Simulation summary

- C₇H₅Br₂NO₂ [P1̄], +2% uniaxial strain along [010], other dimensions held: LDA calculated min. direct gap 2.752 eV
- MgY2SnO6 [P-6m2], on the lattice of MgSc2SnO6: HSE06 calculated min. direct gap 2.319 eV
- ZnTe [P6₄22], -3% biaxial strain in the (10-10) plane: HSE06 calculated min. direct gap 1.218 eV, hole effective mass (harmonic mean over directions) 0.206 m_0, strain energy 16.70 meV atom⁻¹, average in-plane stress (tensile positive) -3.380 GPa; vs observed: unstrained ZnTe (F-43m): band gap = 2.26 eV (298 K); unstrained ZnTe (zincblende, F-43m): hole mass = 0.65 m_e
- Y₂O₃ [Pbcn]: TPSS calculated min. direct gap 4.474 eV; vs observed: Y2O3 (Ia-3): band gap = 5.5 eV
- Rb₂CdGeSe₄ [I4̄], +3% shear strain between [100] and [001]: GW (G₀W₀@r2SCAN) calculated min. direct gap 3.000 eV
- Li₂SrGeSe₄ [I4̄2m]: HSE06 calculated min. direct gap 2.278 eV, median of the energy distribution of optical transitions 6.617 eV
- beta-Mg₂SiO₄, +3.6% biaxial strain in the (001) plane, other dimensions held: HSE06 calculated min. direct gap 6.102 eV; vs observed: unstrained Mg2SiO4 (forsterite, Pnma): band gap = 8.7 eV (300 K, normal-incidence specular reflectance)
- PbGe₃Te₄ [R3m], at 3 GPa: HSE06 calculated min. direct gap 0.676 eV, median of the energy distribution of optical transitions 2.251 eV
- SnPtS₄ [P3m1], -3% biaxial strain in the (0001) plane: GW (G₀W₀@PBEsol) calculated min. direct gap 2.324 eV
- Al7P4Sb3 [R3m]: r2SCAN calculated min. direct gap 0.808 eV
- ordered Ge₀.₅Si₀.₅O₂ [P4̄2₁m], -0.8% biaxial strain in the (100) plane: HSE06@PBE calculated min. direct gap 5.129 eV
- Mg₂CdHg₃O₆ [C2/m]: HSE06 calculated min. direct gap 3.141 eV, hole effective mass (harmonic mean over directions) 1.569 m_0
- MgCd₃Zn₂S₆ [P3m1], -1% biaxial strain in the (11-20) plane: revM06 calculated min. direct gap 3.950 eV
- Sr₂MgSe₃ [Immm]: M08-SO calculated min. direct gap 4.742 eV
- CTe₂ [Pbcn]: DD-RSH-CAM calculated min. direct gap 1.702 eV
- MgAs₂O₆ [P4̄2₁m]: B1WC calculated min. direct gap 1.752 eV
- Ga2SiO5 [Pnma]: HSE06 calculated min. direct gap 5.498 eV
- BeGa₂Te₄ [I4̄], +2% biaxial strain in the (001) plane: RS-DDH calculated min. direct gap 1.656 eV
- CdMg4SeTe4 [Imm2]: LDA calculated min. direct gap 1.808 eV
- KAg2PO4 [I-42m]: HSE06 calculated min. direct gap 3.556 eV
- C₈H₇BrO₂ [P1̄]: TPSSh calculated min. direct gap 3.189 eV
- Ga4Al3N3As4 [Imm2]: GW (G₀W₀@r2SCAN) calculated min. direct gap 0.781 eV
- foordite SnNb₂O₆, +4.5% biaxial strain in the (001) plane: PBE0 calculated min. direct gap 3.560 eV
- CuH [P63mc], -1.2% biaxial strain in the (0001) plane: WC calculated min. direct gap 1.471 eV